Simulation summary

## the aqueous cleavage of the Ge-Ge bond of GeH(GeH3)2-GeH3 (a cluster model of germanium) by acid hydrolysis with H3O⁺, 3 further explicit waters, etchant at 1 mol/L, dissociative path
r²SCAN-D4/SMD//B3LYP-D4 results
remark: this method missed its lab check; ωB97M-V's barriers for Ge and SiGe are far above those from measured etch rates
free energy of activation ΔG_act (25 °C, max. rise from reactants or any prior minimum): 182.2 kJ mol⁻¹
lg(k/s⁻¹) per bond from Eyring theory at 25 °C and c(etchant) = 1 mol/L: -19.1